metal–ferroelectric–metal stack (P4mm PbZr0.5Ti0.5O3 (001) film, CoAl (001) electrodes with Co termination, short-circuited), 16 cation planes thick, ending in (Zr,Ti)O2 below and PbO above, ordered alloy, CsCl-type CoAl strained to fit the film, abrupt single-domain model, at the top electrode by PBEsol on r²SCAN+rVV10 geometries (remark: the same calculation in r2SCAN+rVV10 missed its lab check; sensitive to spin; a band edge is near the Fermi level in r2SCAN+rVV10, so carriers may spill into the film; includes any change in the interface's bonding) → electron barrier with polarization pointing away from the electrode minus that with it pointing toward the electrode 0.98 eV
α-quartz silicon(IV) oxide [P3221], complex formed by a Ge substitutional on Si and a S substitutional on O, most favourable atomic arrangement for each defect charge by HSE (remark: not checked against measurements) → trace of the relaxation volume tensor for q = +1, E_F at the VBM 12.3 Å3, trace of the relaxation volume tensor for q = +1, E_F at the CBM 29.1 Å3
Ni_Ti at the coherent C54-TiSi2(001)/O-terminated SiO2(0001) (α-quartz) interface, 1 solute atom/0.59 nm², supercell matching 1:1 surface cells, rotation θ = 0.1°, ε(SiO2) = -2.9%, -3.4%, with a < b < c by r²SCAN (remark: not checked against measurements; an idealized interface, with no sites tried inside the SiO2; the host has moments that may be an artifact; the conductor would break within itself first; the fracture surfaces are metastable; the bare oxygen-rich face may have a lower form) → E_FS^seg, bulk TiSi2 substitutional site to TiSi2 fracture surface (negative if bound) -2.79 eV
amorphous Ga-Zn-O with Ga:Zn = 2:1, O atom (bonded to 2 Ga and 1 Zn; 2.88 Å from the defect) at an O vacancy (charge 0; the missing O was bonded to 2 Ga and 1 Zn; nearest metals Ga at 1.5 Å, Ga at 1.6 Å, Zn at 1.6 Å, Zn at 3.7 Å and Ga at 3.8 Å) by LAK on r²SCAN geometries (remark: such values missed their lab check; a learned potential made the glass) → ¹⁷O C_Q 5.64 MHz